Relaxed structures from a DFT study of the reaction SiHMe3 → SiMe3* + H* (dissociative adsorption) on bare Ta(110)

They can include metastable forms and reference structures, such as a clean host or a free molecule. Learned potentials proposed many of the starting structures, and made any amorphous part.

A slab (C3H10SiTa64), relaxed in r2SCAN+rVV10 with the first 32 atoms held:
78
Lattice="11.4097 0 0 -3.8032 10.7572 0 0 0 27.5" pbc="T T F"
Ta 0.951 1.345 6
Ta 3.803 1.345 6
Ta 6.656 1.345 6
Ta 9.508 1.345 6
Ta 0 4.034 6
Ta 2.852 4.034 6
Ta 5.705 4.034 6
Ta 8.557 4.034 6
Ta -0.951 6.723 6
Ta 1.902 6.723 6
Ta 4.754 6.723 6
Ta 7.606 6.723 6
Ta -1.902 9.412 6
Ta 0.951 9.412 6
Ta 3.803 9.412 6
Ta 6.656 9.412 6
Ta 0 0 8.329
Ta 2.852 0 8.329
Ta 5.705 0 8.329
Ta 8.557 0 8.329
Ta -0.951 2.689 8.329
Ta 1.902 2.689 8.329
Ta 4.754 2.689 8.329
Ta 7.606 2.689 8.329
Ta -1.902 5.379 8.329
Ta 0.951 5.379 8.329
Ta 3.803 5.379 8.329
Ta 6.656 5.379 8.329
Ta -2.852 8.068 8.329
Ta 0 8.068 8.329
Ta 2.852 8.068 8.329
Ta 5.705 8.068 8.329
Ta 0.944 1.342 10.643
Ta 6.663 1.347 10.618
Ta 9.502 1.345 10.637
Ta -0.007 4.034 10.619
Ta 2.852 4.036 10.648
Ta 5.712 4.034 10.644
Ta 8.563 4.033 10.639
Ta 7.606 6.722 10.647
Ta 6.656 9.411 10.645
Ta 3.806 1.341 10.65
Ta -0.939 6.727 10.668
Ta 1.903 6.733 10.679
Ta 4.754 6.718 10.663
Ta -1.903 9.413 10.659
Ta 0.95 9.399 10.675
Ta 3.791 9.403 10.662
Ta 5.701 0.029 12.862
Ta 11.356 0.023 12.894
Ta 2.77 0.057 12.874
Ta -0.954 2.712 12.866
Ta 1.898 2.689 12.881
Ta 4.758 2.678 12.89
Ta 7.603 2.67 12.875
Ta 3.878 5.306 12.881
Ta -1.9 5.388 12.88
Ta 0.955 5.364 12.881
Ta 6.705 5.36 12.896
Ta 5.745 8.05 12.888
Ta 8.525 8.086 12.885
Ta 4.748 10.74 12.867
Ta 2.87 8.041 13.04
Ta -0.004 8.059 13.056
H 1.51 9.157 13.916
H -0.703 8.684 15.045
H 3.67 8.252 15.118
Si 1.334 6.913 15.172
C 2.98 7.679 15.786
C -0.07 8.089 15.76
H 1.947 4.67 16.142
H 0.192 4.88 16.123
H 3.598 6.879 16.199
C 1.141 5.39 16.284
H -0.799 7.49 16.308
H 0.349 8.858 16.415
H 2.751 8.403 16.574
H 1.173 5.749 17.319

A slab (C3H10SiTa64), relaxed in r2SCAN+rVV10 with the first 32 atoms held:
78
Lattice="11.4097 0 0 -3.8032 10.7572 0 0 0 27.5" pbc="T T F"
Ta 0.951 1.345 6
Ta 3.803 1.345 6
Ta 6.656 1.345 6
Ta 9.508 1.345 6
Ta 0 4.034 6
Ta 2.852 4.034 6
Ta 5.705 4.034 6
Ta 8.557 4.034 6
Ta -0.951 6.723 6
Ta 1.902 6.723 6
Ta 4.754 6.723 6
Ta 7.606 6.723 6
Ta -1.902 9.412 6
Ta 0.951 9.412 6
Ta 3.803 9.412 6
Ta 6.656 9.412 6
Ta 0 0 8.329
Ta 2.852 0 8.329
Ta 5.705 0 8.329
Ta 8.557 0 8.329
Ta -0.951 2.689 8.329
Ta 1.902 2.689 8.329
Ta 4.754 2.689 8.329
Ta 7.606 2.689 8.329
Ta -1.902 5.379 8.329
Ta 0.951 5.379 8.329
Ta 3.803 5.379 8.329
Ta 6.656 5.379 8.329
Ta -2.852 8.068 8.329
Ta 0 8.068 8.329
Ta 2.852 8.068 8.329
Ta 5.705 8.068 8.329
Ta 0.949 1.347 10.643
Ta 3.799 1.348 10.645
Ta 6.659 1.332 10.642
Ta 9.508 1.338 10.635
Ta 8.569 4.021 10.639
Ta -0.945 6.726 10.646
Ta -1.908 9.42 10.64
Ta 0.949 9.415 10.645
Ta 3.797 9.402 10.643
Ta 6.655 9.413 10.636
Ta 2.857 4.033 10.655
Ta 5.708 4.026 10.658
Ta 0.012 4.051 10.666
Ta 1.896 6.727 10.684
Ta 4.76 6.716 10.653
Ta 7.615 6.722 10.656
Ta 2.812 0.03 12.884
Ta 5.686 0.006 12.899
Ta 4.783 2.648 12.899
Ta 7.622 2.648 12.887
Ta -0.938 2.697 12.86
Ta 1.934 2.681 12.867
Ta 3.898 5.35 12.89
Ta 6.73 5.337 12.884
Ta -1.867 5.377 12.866
Ta 5.708 8.042 12.898
Ta -0.009 8.077 12.899
Ta 2.814 8.066 12.935
Ta 8.522 8.098 12.877
Ta 7.589 10.745 12.885
Ta 4.742 10.752 12.868
Ta 0.929 5.397 13.101
H 4.253 7.062 13.904
H 0.992 4.474 15.042
Si 1.204 7.218 15.245
C 1.245 5.34 15.714
H -1.222 7.371 15.962
H 3.642 7.562 15.985
H -0.461 8.969 16.015
H 2.234 5.102 16.11
C -0.299 7.904 16.192
H 2.652 9.003 16.241
C 2.65 7.912 16.265
H 0.501 5.213 16.506
H 2.46 7.597 17.298
H -0.08 7.775 17.259

A slab (C3H10SiTa64), relaxed in r2SCAN+rVV10 with the first 32 atoms held:
78
Lattice="11.4097 0 0 -3.8032 10.7572 0 0 0 27.5" pbc="T T F"
Ta 0.951 1.345 6
Ta 3.803 1.345 6
Ta 6.656 1.345 6
Ta 9.508 1.345 6
Ta 0 4.034 6
Ta 2.852 4.034 6
Ta 5.705 4.034 6
Ta 8.557 4.034 6
Ta -0.951 6.723 6
Ta 1.902 6.723 6
Ta 4.754 6.723 6
Ta 7.606 6.723 6
Ta -1.902 9.412 6
Ta 0.951 9.412 6
Ta 3.803 9.412 6
Ta 6.656 9.412 6
Ta 0 0 8.329
Ta 2.852 0 8.329
Ta 5.705 0 8.329
Ta 8.557 0 8.329
Ta -0.951 2.689 8.329
Ta 1.902 2.689 8.329
Ta 4.754 2.689 8.329
Ta 7.606 2.689 8.329
Ta -1.902 5.379 8.329
Ta 0.951 5.379 8.329
Ta 3.803 5.379 8.329
Ta 6.656 5.379 8.329
Ta -2.852 8.068 8.329
Ta 0 8.068 8.329
Ta 2.852 8.068 8.329
Ta 5.705 8.068 8.329
Ta 6.656 1.344 10.636
Ta 9.501 1.342 10.635
Ta 0.935 1.352 10.639
Ta 2.853 4.04 10.646
Ta 5.714 4.03 10.64
Ta 8.561 4.034 10.642
Ta 4.757 6.723 10.645
Ta 7.612 6.72 10.645
Ta 3.796 9.403 10.642
Ta 6.643 9.411 10.643
Ta 3.8 1.352 10.656
Ta 0.012 4.051 10.666
Ta -0.953 6.727 10.655
Ta 1.907 6.719 10.684
Ta -1.909 9.414 10.658
Ta 0.942 9.415 10.654
Ta 11.366 0.001 12.887
Ta 2.79 0.057 12.885
Ta -0.95 2.704 12.86
Ta 1.888 2.72 12.866
Ta 4.795 2.666 12.877
Ta 7.601 2.669 12.885
Ta 3.815 5.374 12.897
Ta 6.699 5.351 12.882
Ta 9.491 5.405 12.868
Ta 2.864 8.031 12.936
Ta 5.717 8.052 12.899
Ta 8.51 8.082 12.897
Ta -0.057 8.15 12.89
Ta 4.754 10.744 12.868
Ta 1.878 10.752 12.899
Ta 0.975 5.365 13.1
H 1.437 9.054 13.906
H 0.081 5.123 15.035
Si 2.601 6.223 15.245
C 0.816 5.643 15.712
H 3.526 3.98 15.965
H 4.803 5.206 15.993
H 2.139 8.647 15.976
H 0.264 6.496 16.111
C 3.744 5.026 16.186
C 2.783 7.818 16.264
H 3.817 8.167 16.25
H 0.939 4.894 16.5
H 3.568 5.2 17.255
H 2.535 7.541 17.296

A slab (C3H10SiTa64), relaxed in r2SCAN+rVV10 with the first 32 atoms held:
78
Lattice="11.4097 0 0 -3.8032 10.7572 0 0 0 27.5" pbc="T T F"
Ta 0.951 1.345 6
Ta 3.803 1.345 6
Ta 6.656 1.345 6
Ta 9.508 1.345 6
Ta 0 4.034 6
Ta 2.852 4.034 6
Ta 5.705 4.034 6
Ta 8.557 4.034 6
Ta -0.951 6.723 6
Ta 1.902 6.723 6
Ta 4.754 6.723 6
Ta 7.606 6.723 6
Ta -1.902 9.412 6
Ta 0.951 9.412 6
Ta 3.803 9.412 6
Ta 6.656 9.412 6
Ta 0 0 8.329
Ta 2.852 0 8.329
Ta 5.705 0 8.329
Ta 8.557 0 8.329
Ta -0.951 2.689 8.329
Ta 1.902 2.689 8.329
Ta 4.754 2.689 8.329
Ta 7.606 2.689 8.329
Ta -1.902 5.379 8.329
Ta 0.951 5.379 8.329
Ta 3.803 5.379 8.329
Ta 6.656 5.379 8.329
Ta -2.852 8.068 8.329
Ta 0 8.068 8.329
Ta 2.852 8.068 8.329
Ta 5.705 8.068 8.329
Ta 9.5 1.343 10.634
Ta -0.001 4.042 10.634
Ta 2.853 4.036 10.648
Ta 5.702 4.034 10.648
Ta 8.561 4.031 10.637
Ta 1.892 6.73 10.646
Ta 4.757 6.722 10.647
Ta 7.606 6.726 10.648
Ta 3.794 9.419 10.646
Ta 6.654 9.412 10.648
Ta 0.95 1.345 10.655
Ta 3.799 1.344 10.652
Ta 6.647 1.332 10.652
Ta -0.941 6.736 10.651
Ta -1.903 9.417 10.651
Ta 0.952 9.411 10.672
Ta 8.545 0.006 12.881
Ta 11.363 0.005 12.896
Ta 2.767 0.061 12.858
Ta -0.952 2.691 12.88
Ta 1.882 2.731 12.896
Ta 4.729 2.717 12.869
Ta 7.615 2.654 12.858
Ta 6.708 5.342 12.885
Ta -1.864 5.383 12.859
Ta 0.941 5.389 12.881
Ta 3.845 5.387 12.906
Ta 5.711 8.026 12.906
Ta 2.795 8.108 12.905
Ta 8.522 8.083 12.869
Ta 5.705 0.011 13.061
Ta -0.011 8.064 13.062
H 4.206 7.112 13.93
H 5.427 0.963 14.984
H -1.006 8.019 14.982
Si 1.542 8.994 15.177
C 5.36 0.096 15.697
C -0.205 8.354 15.696
H 4.442 0.308 16.25
H -0.063 7.481 16.336
H -0.704 9.143 16.264
H 6.221 0.25 16.351
H 2.676 7.109 16.364
H 3.696 8.556 16.367
C 2.671 8.195 16.467
H 2.307 8.45 17.468

A slab (C3H10SiTa64), relaxed in r2SCAN+rVV10 with the first 32 atoms held:
78
Lattice="11.4097 0 0 -3.8032 10.7572 0 0 0 27.5" pbc="T T F"
Ta 0.951 1.345 6
Ta 3.803 1.345 6
Ta 6.656 1.345 6
Ta 9.508 1.345 6
Ta 0 4.034 6
Ta 2.852 4.034 6
Ta 5.705 4.034 6
Ta 8.557 4.034 6
Ta -0.951 6.723 6
Ta 1.902 6.723 6
Ta 4.754 6.723 6
Ta 7.606 6.723 6
Ta -1.902 9.412 6
Ta 0.951 9.412 6
Ta 3.803 9.412 6
Ta 6.656 9.412 6
Ta 0 0 8.329
Ta 2.852 0 8.329
Ta 5.705 0 8.329
Ta 8.557 0 8.329
Ta -0.951 2.689 8.329
Ta 1.902 2.689 8.329
Ta 4.754 2.689 8.329
Ta 7.606 2.689 8.329
Ta -1.902 5.379 8.329
Ta 0.951 5.379 8.329
Ta 3.803 5.379 8.329
Ta 6.656 5.379 8.329
Ta -2.852 8.068 8.329
Ta 0 8.068 8.329
Ta 2.852 8.068 8.329
Ta 5.705 8.068 8.329
Ta 0.953 1.349 10.637
Ta 3.806 1.342 10.641
Ta 6.67 1.338 10.642
Ta 0.007 4.037 10.627
Ta 2.855 4.03 10.646
Ta 8.572 4.028 10.635
Ta -0.944 6.722 10.634
Ta 0.947 9.407 10.638
Ta 9.501 1.338 10.654
Ta 5.715 4.028 10.656
Ta 1.912 6.731 10.664
Ta 4.758 6.723 10.659
Ta 7.608 6.724 10.651
Ta -1.909 9.417 10.651
Ta 3.79 9.409 10.689
Ta 6.651 9.416 10.651
Ta 2.828 0.035 12.886
Ta -0.947 2.701 12.851
Ta 1.905 2.696 12.894
Ta 4.744 2.664 12.884
Ta 7.621 2.686 12.877
Ta 3.874 5.323 12.863
Ta -1.89 5.379 12.88
Ta 0.971 5.385 12.893
Ta 6.717 5.353 12.901
Ta 5.772 8.022 12.857
Ta -2.836 8.061 12.905
Ta -0.016 8.08 12.87
Ta 1.944 10.722 12.881
Ta -3.777 10.755 12.866
Ta 8.556 0.016 13.055
Ta 2.83 8.049 13.11
H 1.273 7.073 13.983
H 9.525 0.137 14.992
H 3.411 7.158 15.002
Si 3.195 9.874 15.176
C 3.256 8.018 15.712
C 4.911 10.578 15.704
H 8.538 0.719 16.298
H 5.756 0.96 16.319
H 2.358 7.769 16.279
H 5.413 9.828 16.319
H 1.005 10.224 16.325
H 4.132 7.912 16.358
C 2.01 10.634 16.437
H 2.369 10.411 17.448

A slab (C3H10SiTa64), relaxed in r2SCAN+rVV10 with the first 32 atoms held:
78
Lattice="11.4097 0 0 -3.8032 10.7572 0 0 0 27.5" pbc="T T F"
Ta 0.951 1.345 6
Ta 3.803 1.345 6
Ta 6.656 1.345 6
Ta 9.508 1.345 6
Ta 0 4.034 6
Ta 2.852 4.034 6
Ta 5.705 4.034 6
Ta 8.557 4.034 6
Ta -0.951 6.723 6
Ta 1.902 6.723 6
Ta 4.754 6.723 6
Ta 7.606 6.723 6
Ta -1.902 9.412 6
Ta 0.951 9.412 6
Ta 3.803 9.412 6
Ta 6.656 9.412 6
Ta 0 0 8.329
Ta 2.852 0 8.329
Ta 5.705 0 8.329
Ta 8.557 0 8.329
Ta -0.951 2.689 8.329
Ta 1.902 2.689 8.329
Ta 4.754 2.689 8.329
Ta 7.606 2.689 8.329
Ta -1.902 5.379 8.329
Ta 0.951 5.379 8.329
Ta 3.803 5.379 8.329
Ta 6.656 5.379 8.329
Ta -2.852 8.068 8.329
Ta 0 8.068 8.329
Ta 2.852 8.068 8.329
Ta 5.705 8.068 8.329
Ta 0.948 1.341 10.638
Ta 6.66 1.338 10.634
Ta 9.509 1.337 10.627
Ta 8.568 4.022 10.635
Ta -0.939 6.712 10.642
Ta -1.898 9.41 10.641
Ta 0.955 9.418 10.638
Ta 6.661 9.411 10.646
Ta 3.798 1.35 10.651
Ta 0.005 4.042 10.654
Ta 2.849 4.037 10.651
Ta 5.705 4.031 10.651
Ta 1.901 6.736 10.689
Ta 4.756 6.72 10.659
Ta 7.616 6.715 10.656
Ta 3.8 9.401 10.663
Ta 2.813 0.013 12.887
Ta 5.69 0.011 12.869
Ta 1.914 2.665 12.866
Ta 4.766 2.677 12.906
Ta 7.611 2.679 12.88
Ta 10.45 2.681 12.851
Ta 3.871 5.33 12.857
Ta 6.7 5.329 12.903
Ta -1.893 5.366 12.877
Ta 0.049 8.04 12.881
Ta 5.782 8.018 12.862
Ta -2.832 8.085 12.885
Ta 4.756 10.737 12.893
Ta 7.602 10.749 12.893
Ta 0.937 5.373 13.052
Ta 2.863 8.096 13.111
H 3.265 9.889 13.983
H 1.211 4.419 14.988
H 3.898 7.841 14.996
Si 1.262 7.14 15.174
C 1.174 5.286 15.701
C 3.035 7.701 15.706
H 0.247 5.129 16.257
H -0.886 7.69 16.326
H 2.971 8.63 16.273
H 0.203 9.083 16.329
H 2.026 5.086 16.355
H 3.428 6.911 16.351
C 0.153 7.999 16.441
H 0.487 7.735 17.45

A slab (C3H10SiTa64), relaxed in r2SCAN+rVV10 with the first 32 atoms held:
78
Lattice="11.4097 0 0 -3.8032 10.7572 0 0 0 27.5" pbc="T T F"
Ta 0.951 1.345 6
Ta 3.803 1.345 6
Ta 6.656 1.345 6
Ta 9.508 1.345 6
Ta 0 4.034 6
Ta 2.852 4.034 6
Ta 5.705 4.034 6
Ta 8.557 4.034 6
Ta -0.951 6.723 6
Ta 1.902 6.723 6
Ta 4.754 6.723 6
Ta 7.606 6.723 6
Ta -1.902 9.412 6
Ta 0.951 9.412 6
Ta 3.803 9.412 6
Ta 6.656 9.412 6
Ta 0 0 8.329
Ta 2.852 0 8.329
Ta 5.705 0 8.329
Ta 8.557 0 8.329
Ta -0.951 2.689 8.329
Ta 1.902 2.689 8.329
Ta 4.754 2.689 8.329
Ta 7.606 2.689 8.329
Ta -1.902 5.379 8.329
Ta 0.951 5.379 8.329
Ta 3.803 5.379 8.329
Ta 6.656 5.379 8.329
Ta -2.852 8.068 8.329
Ta 0 8.068 8.329
Ta 2.852 8.068 8.329
Ta 5.705 8.068 8.329
Ta 0.948 1.347 10.635
Ta 3.806 1.344 10.647
Ta 6.656 1.342 10.647
Ta 9.509 1.336 10.634
Ta 0.008 4.035 10.634
Ta -0.949 6.723 10.647
Ta 1.911 6.717 10.646
Ta -1.9 9.411 10.647
Ta 0.949 9.414 10.647
Ta 3.813 9.406 10.647
Ta 2.862 4.047 10.653
Ta 5.709 4.034 10.652
Ta 8.558 4.033 10.655
Ta 4.754 6.723 10.673
Ta 7.608 6.719 10.652
Ta 6.647 9.399 10.652
Ta 2.801 0.036 12.884
Ta 7.627 2.646 12.896
Ta -0.95 2.687 12.88
Ta 1.893 2.724 12.857
Ta 4.778 2.66 12.869
Ta 6.741 5.318 12.857
Ta -1.856 5.371 12.896
Ta 0.962 5.373 12.88
Ta 2.909 8.028 12.905
Ta -2.814 8.054 12.869
Ta -0.004 8.109 12.907
Ta 1.86 10.749 12.907
Ta 4.764 10.748 12.882
Ta 7.571 10.752 12.857
Ta 3.805 5.369 13.063
Ta 5.717 8.07 13.06
H 1.5 9.025 13.931
H 4.072 4.42 14.989
H 6.7 8.145 14.985
Si 4.164 7.145 15.179
C 4.137 5.287 15.702
C 5.914 7.774 15.699
H 6.427 6.974 16.237
H 3.27 5.138 16.35
H 5.05 5.073 16.263
H 2.007 7.594 16.364
H 5.771 8.628 16.365
H 3.035 9.035 16.364
C 3.033 7.949 16.466
H 3.396 7.691 17.467
